Computed values

- amorphous InZnO_x (In/Zn = 1/1), O atom (bonded to 1 In and 3 Zn; 3.88 Å from the defect) at an O vacancy with one H 3.6 Å away (charge -1; as H on metal; the missing O was bonded to 1 In and 3 Zn; the metals nearest to the vacant site are In at 2.0 Å, Zn at 2.1 Å, In at 2.4 Å, In at 2.6 Å and Zn at 3.1 Å): LAK on r2SCAN geometries (remark: such values missed their lab check; a learned potential made the glass; it may ionize in a larger cell; metals trap two of the electrons, and in HSE06 such forms are almost never as stable as charge +1) ¹⁷O NMR quadrupolar coupling parameter C_Q 1.67 MHz
- (0001)-cut slab of B4 (wurtzite, P63mc) ZnO with 7 cationic layers and vacuum on both sides, 2×2 cell, with 2 × (OH⁻ added on the positive face and H⁺ added on the negative face), doped with 2 N for O and 1 O vacancy per 36 Å² cell, dopants in the outermost cation layer at the polarization's positive face: r2SCAN+rVV10 (remark: not checked against measurements) solution energy with NH₃ consumed and H₂O released 1.196 eV per N
- SrF₂ (111), reaction Sr(OiPr)* + F* → Sr vacancy + SrF(OiPr)(g) at a top Sr atom (originally bonded to 7 F), 1.29 nm² supercell: r2SCAN+rVV10 (remark: not checked against measurements) desorption energy of the etching product 6.79 eV
- initially bare Mo(110), then modified (added S: 3.6 per nm²), recoil ejection of Mo from the surface, kick along the outward normal to the Mo atom, which has 10 Mo-Mo and 1 Mo-S bonds to the surface and lies 1.68 Å below the highest atom, 0.84 nm² cell at 0 K, one trajectory after a recoil of 8.081 eV: r2SCAN molecular dynamics strongest attractive force pulling the molybdenum atom back towards the surface 3.22 eV/Å, upward shift of the molybdenum atom where the force is largest 0.74 Å, polar emission angle as the Mo comes clear of the surface 9 deg, E_kin,∥(Mo) on clearing the surface 0.01 eV, kinetic energy of the substrate when Mo clears the surface 0.33 eV, largest displacement of any substrate atom when the molybdenum atom breaks free of the surface 0.34 Å
- Al₂Cu in I4/mcm, No. 140, random substitution of aluminum by chlorine, 6.2 defects per 100 lattice sites, i.e. 9% of the Al sublattice, static lattice, directionally averaged: PBEsol + Kubo-Greenwood (remark: the lattice partly rebuilt itself on relaxing) residual resistivity ρ_0 61.7 μΩ cm, concentration-normalised residual resistivity of the defects 10 μΩ cm per % of sites
- reconstructed F-terminated amorphous SiO₂, one impact of a neutral 25 eV Ar atom, incident along the normal, aimed at a point 0.1 Å from the highest atom, which is F, on a line that passes 0.10 Å from F 0.8 Å above the top and 1.02 Å from Si 0.4 Å below the top, slab at 0 K, at the moment of the greatest force on the projectile: r2SCAN molecular dynamics (remark: the slab is thin for this impact; one trajectory, not a mean; a learned potential made the glass) projectile depth below the topmost host atom (negative if above) -2.14 Å
- gas-phase DEA channel CoCl₂(thf) + e⁻ → CoCl₂⁻ + THF, thf: tetrahydrofuran: r2SCAN-D4//ωB97X-D3(BJ) (remark: not checked against measurements) thermodynamic threshold (T = 0 K) -1.54 eV
- bare Rh(111) surface, band of the scissor of CH2 bonded to C and Rh (mixed with the antisymmetric deformation of CH3 bonded to C; one mode per cell) at the reacting site after the step ZnEt2 → ZnEt* + Et*, 1.0 nm² surface cell: r2SCAN+rVV10 (remark: not checked against measurements; the product may have lower forms) infrared band strength per cell for out-of-plane polarisation 1.2 km/mol
- a-Zn₂SiO₄, reaction Si-O + H2 → Si-H + H-O of one molecule with one Si-O bond, one bond selected for low product energy, r = 1.65 Å, CN(attacked Si) = 4 O, CN(leaving O) = 1 Si + 2 Zn, angles to the bond at the leaving atom 91° and 111°: r2SCAN+rVV10 (remark: barely checked against measurements; a learned potential made the glass; other bonds change too; probably about 0.2 eV too low, to judge by coupled cluster on molecules; the search is unsure in glasses with a metal; reducing the cations instead may be far more favourable) transition-state energy relative to the gas-phase molecule and pristine glass 2.04 eV, E_act with respect to the molecule's most favorable state next to the bond 1.88 eV
- amorphous In-Ga-Zn-O (In:Ga:Zn = 2:1:2), O atom (bonded to 1 In and 2 Ga; to 2 In and 2 Ga without the defect; 3.16 Å from the defect) at an O vacancy (charge +2; the missing O was bonded to 1 In, 1 Ga and 1 Zn; nearest metals Ga at 1.9 Å, Zn at 2.0 Å, In at 2.6 Å, Ga at 3.3 Å and Ga at 3.3 Å): DFT-r2SCAN (remark: not checked against measurements; a learned potential made the glass; includes a lasting rearrangement of the glass; without the cell's charged background, about 0.2 eV higher per unit of positive charge; with the core hole its sign may differ) initial-state O 1s core-level binding energy shift relative to the O average in the defect-free film 0.25 eV, initial-state ΔBE(O 1s) vs. the same atom without the defect 0.03 eV
- aqueous reaction of water with the WO₃ model cluster WO₂(OH)-OWO₂OH that breaks the W–O bond, 1 extra explicit H2O, pure water, hydrolysis: ωB97M-V/C-PCM//B3LYP-D4 (remark: this method missed its lab check; the change with temperature is unreliable; the metal has fewer neighbors than in many solids, so may react far more easily than its film; the metal may hold too few waters; ωB97M-V's barriers on metals are below measured ones; forms with a further bridge, which can be much lower, were left out) common logarithm of the transition-state theory (TST) rate per bond per second in pure water at 80 °C 6.4, common logarithm of the transition-state theory (TST) rate per bond per second in pure water at 160 °C 7.6
- a single Sn adatom at a B step (with a triangular microfacet) of Ag(111): transition-state theory on PBEsol with r2SCAN+rVV10's prefactor (remark: the same calculation in r2SCAN+rVV10 missed its lab check on barriers; the adatom is metastable, as it's lower once it enters or rearranges the surface) jump rate per path over the step edge to the lower terrace at 25 °C 250 s⁻¹, jump rate per path over the step edge to the lower terrace at 100 °C 22000 s⁻¹, jump rate per path over the step edge to the lower terrace at 250 °C 3.6e+06 s⁻¹, jump rate per path over the step edge to the lower terrace at 400 °C 6.1e+07 s⁻¹
- MoN in Pnma, interstitial Br, Br takes a site of N and pushes that atom out, under 1 bar of Br2, if no compound forms: DFT-r2SCAN (remark: not checked against measurements; the defect's cell may have distorted, which slightly raises its energy; the small cell strains the interstitial, raising its energy) base-10 logarithm of the solid solubility of bromine at 100 °C in atoms per matrix atom -113.0, base-10 logarithm of the solid solubility of bromine at 400 °C in atoms per matrix atom -65.0, base-10 logarithm of the solid solubility of bromine at 800 °C in atoms per matrix atom -42.6
- GaN, vacancy–sulfur complex (V_N–S_N), total magnetization (μB): 0 for q = +2, 1 for q = +1: DD-r2SCAN (remark: the pair isn't bound at some charges) mass-weighted atomic displacement between the relaxed +2 and +1 charge states 3.22 amu^½ Å, maximum atomic displacement between charge states +2 and +1 0.23 Å
- GaN (wurtzite), Ca content 8.33% and Ti content 8.33% of cation sites, (0001) film, -2% biaxial strain, Ga₄₀Ca₄Ti₄N₄₈ SQS cell, homogeneous polarization switching via the h-BN-like structure: r2SCAN+rVV10 (remark: not checked against measurements) polarization switching barrier 567.9 meV per formula unit, energy of the polarization-reversed state with respect to the starting state, for a fixed dopant arrangement 7.7 meV per formula unit, half of the polarisation reversal 2P_s along the c-axis 136.1 μC/cm²
- amorphous InGaZnO4 with 6.9 OH per nm², band of the bend of OH bonded to two Zn (the higher in wavenumber of 2 such; one mode per cell) at the reacting site after the step O-H* + O-WF5* → (O)2WF4* + HF (earlier: WF6 binds at O-H and loses F as HF), 1.2 nm² cell: r2SCAN+rVV10 (remark: such values missed their lab check in r2SCAN+rVV10; one small patch, and a learned potential made the glass; the product may have lower forms) wave number (harmonic) 941 cm⁻¹, harmonic frequency with H replaced by D 696 cm⁻¹
- interstitial Mo in amorphous GeS₂, net charge +1, Fermi energy at midgap, cell average over ground-state sites: DFT-r2SCAN (remark: not checked against measurements; a learned potential made the glass; the guest binds to a flaw of the glass in some cells) dissolution energy relative to bulk Mo 0.08 eV, dissolution energy with respect to a free Mo atom -5.54 eV
- Ga7AlAs8 in F-43m, Na on Ga's site, an ordered alloy, on the 24g site with 4 As neighbours at a mean 2.46 Å: r2SCAN with HSE06 band edges (remark: a lower state may be missing; spin-orbit coupling matters here, and is left out) (-/2-) CTL above the VBM 0.56 eV, (-/2-) CTL below the CBM 0.92 eV
- amorphous In-Ga-Zn-O (In:Ga:Zn = 3:1:1), O atom (bonded to 3 In and 1 Zn; 2.76 Å from the defect) at an O vacancy holding one H (charge +1; as H on metal; the missing O was bonded to 2 In, 1 Ga and 1 Zn; nearest metals Ga at 1.7 Å, In at 2.2 Å, In at 2.3 Å, Zn at 2.7 Å and Ga at 3.2 Å): HSE06 on r2SCAN geometries (remark: such values missed their lab check; a learned potential made the glass; includes a lasting rearrangement of the glass) ¹⁷O NMR quadrupolar coupling parameter C_Q -2.67 MHz
- amorphous InZnO_x (In/Zn = 1/3), Zn atom (bonded to 4 O; 3.86 Å from the defect) at an O vacancy with one H 2.1 Å away (charge -1; as H on metal; the missing O was bonded to 2 In and 2 Zn; the metals nearest to the vacant site are Zn at 1.7 Å, In at 2.0 Å, Zn at 2.3 Å, In at 2.6 Å and Zn at 2.6 Å): HSE06 on r2SCAN geometries (remark: such values missed their lab check; a learned potential made the glass; it may ionize in a larger cell; metals trap two of the electrons, and in HSE06 such forms are almost never as stable as charge +1) electric quadrupole interaction constant C_Q(⁶⁷Zn) 14.6 MHz
- gas-phase abstraction pathway from GeCl₄ + GeH₃ to GeCl₃ + GeH₃Cl: PBE0-D3(BJ)//ωB97X-D3(BJ) reaction enthalpy ΔH_r (298 K) -29.6 kJ/mol
- polar orthorhombic (Pca21) Hf0.5Zr0.5O2 with Sr on 6.25% of the cation sites and Ta on 12.5% of the cation sites, stress-free, one quasi-random Hf13Zr13Ta4Sr2O64 cell, uniform polarization reversal through the tetragonal structure: r2SCAN+rVV10 mean anion displacement relative to the cations 0.545 Å, path-averaged Z* per anion -1.96 e
- amorphous InGaO_x (In/Ga = 1/2), H atom (of a hydroxyl; nearest O at 0.973 and 1.99 Å; its O has Ga at 1.85 Å (which has 4 O), In at 2.25 Å (4 O)) at interstitial H (charge -1; as a hydroxyl; nearest metals Ga at 2.5 Å, Ga at 2.6 Å, In at 2.7 Å, In at 3.2 Å and Ga at 3.2 Å): DFT-r2SCAN (remark: such values missed their lab check, which had only other elements; a learned potential made the glass; metals trap two of the electrons, and in HSE06 such forms are almost never as stable as charge +1) ²H quadrupolar coupling constant (C_Q) 0.272 MHz, quadrupolar asymmetry 0.05
- InAs (F-43m) with Y on 3.12% of the In sites (5.6×10²⁰ cm⁻³), periodic array of neutral dopants, at the undoped r2SCAN+rVV10 lattice, no spin-orbit coupling: LAK on r2SCAN geometries (remark: not checked against measurements) v_doped/v_undoped (conduction band velocity, supercell folding corrected, at the filling level for one electron per dopant) 0.95, conduction-band unfolding weight at the nominal Fermi energy for one electron per impurity 88 %, Y contribution to the conduction band at the energy reached by filling it with one electron per dopant 2.1 %, contribution of the replaced host atom to the conduction band before doping, at the Fermi level for one electron per dopant 1.9 %